DFT results

Within vdW-DF2, zirconium on the hafnium site (Zr_Hf) (site 3 of 3) in Hf5TiC6 [#123] (1 in 20) is found to have a density of states within about 0.4 eV of the Fermi level of 0.152 states/eV per atom.

Mg2NiS2O2 [#65] was studied in PBEsol, where its energy of formation equals -1.28 eV per atom.

Silicon on the gallium site (Si_Ga) in ScZn2Ga2 [#139] (1 in 10) was studied in PBEsol, where its density of states within about 0.4 eV of the Fermi level equals 0.262 states/eV per atom.

S substituting for O in Lu2O3 [R-3c] (1 in 18) was studied in PBEsol, where its substitution energy equals 3.38 eV.

A neutral sulfur antisite on the selenium site (S_Se) in a sheet of Hf3S3Se2Te (36-atom cell) was studied in r2SCAN, where its height between the outermost atoms equals 3.263 Å, its mean outward shift of the defect site's first shell of neighbours equals -0.012 Å and its largest shift of a host atom equals 0.027 Å.

Platinum on the silver site (Pt_Ag) in Pd5Au4Ag2 [#2] (1 in 6) was studied in PBEsol, where its density of states within about 0.4 eV of the Fermi level equals 0.843 states/eV per atom.

Ba4MgZnBi4 [I222] was studied in PET-OMat-S (machine-learned potential), where its energy of formation equals -0.75 eV per atom.

Within r2SCAN, tantalum on the copper site (Ta_Cu) in delafossite cuprous aluminate [#166] (25% Ta) is found to have a net spin moment of the cell of 1.969 μB.

Within HSE06+D3, a 2D form of InSbS [#12] (4 layers) is found to have a theoretical smallest direct gap of 1.995 eV and a hole mass (harmonic mean over directions) of 3.558 m_e.

Within r2SCAN, Co8P8Te5Se3 [P1] is found to have a hole mass (harmonic mean over directions) of 0.490 m_e, a shear modulus (Hill average) of 101.0 GPa, a Young's modulus (Hill average) of 238.5 GPa, an energy of mixing from CoPSe and CoPTe in the Pbca structure of 20.17 meV/atom, a Poisson's ratio (Hill average) of 0.181 and a longitudinal speed of sound in a polycrystal of 6.154 km/s.

Within optB88-vdW, selenium on the iodine site (Se_I) in ZrIBr2 [#38] (1 in 8) (remark: doubtful: it includes the strain energy of another functional's geometry) is found to have a substitution energy of 0.01 eV.

Within PBEsol, SnSSe(001) [#216] (10.6 Å film) is found to have an electron affinity of 5.32 eV.

Sn2Ge8SeS5Te4 [#38] was studied in r2SCAN, where its volume equals 24.8 Å³ per atom.

Within PBEsol, the (110) surface of RuCo2GeSi2 [P4mm] (8.1 Å film) is found to have a work function of 4.75 eV.

Within HSE06, a neutral Si interstitial in Si6C [R3m] (42-atom cell) is found to have a density of states within about 0.4 eV of the Fermi level of 0.071 states/eV per atom.

Within PBEsol, indium on the silver site (In_Ag) (next to 10 Ag and 2 Au) in Au2Ag7 [#162] (1 in 21) (remark: doubtful) is found to have a density of states within about 0.4 eV of the Fermi level of 0.307 states/eV per atom.

Within optPBE-vdW, MgTi2Mo [#123] (remark: without LO-TO splitting) is found to have a top optical phonon of 281 cm⁻¹.

Within WC, lanthanum on the barium site (La_Ba) in Ba2Mg6In [#12] (1 in 8) (remark: doubtful: it includes the strain energy of another functional's geometry) is found to have a substitution energy of 0.35 eV.

Ruthenium on the iron site (Ru_Fe) (next to 4 Cr and 4 Fe) in VCrFe2 [#216] (25% Ru) was studied in MN15-L (remark: doubtful), where its density of states within about 0.4 eV of the Fermi level equals 0.733 states/eV per atom, its spin polarisation near the Fermi level equals 19.97 %, its net spin moment of the cell equals 7.623 μB and its largest spin moment on one atom equals 2.762 μB.

Within HSE06+D3(BJ), a 2D form of triniobium octabromide [#164] (1 layer) is found to have a work function of 4.50 eV.

Within TM, SrAuAs(11-20) [#194] (8.9 Å film) is found to have an ionization potential of 3.73 eV.

The neutral aluminum vacancy (V_Al) (8-fold site) in RhCu2Al3 [#164] (36-atom cell, from the pure elements) was studied in r2SCAN (remark: doubtful), where its defect formation energy equals 1.72 eV.

NbZnGa(100) [#129] (9.2 Å film) was studied in rMS-RPBEl (remark: doubtful: it includes the strain energy of another functional's geometry), where its surface energy equals 1.98 J/m².

RhZn2Al6 [#189] was studied in HSE06, where its theoretical band gap equals 0.00 eV.